DFT results

| formula | case | functional | remark | F 1s BE (vs. E_vac of the adsorbate-free surface, one-point calibration to experiment) [eV] |
|---|---|---|---|---|
| monoclinic HfO2(-111) fluorinated to 18.3 F atoms/nm² | surface F atom (bonded to 2 Hf; 0.3 Å below the adsorbate-free surface's top heavy atom; one of 2 alike) beside intact adsorbed SiMe3(OMe), coverage 0.76 per nm² | r2SCAN ΔSCF on r2SCAN+rVV10 geometries | its lab check passed, but had no case like this; the surface is metastable, as it has a lower form; a bond of the surface opens | 692.41 |